Calculated properties

| Formula | Symmetry | Method | Theoretical direct band gap [eV] |
|---|---|---|---|
| monoclinic SnSSe | P2/m | HSEsol | 1.680 |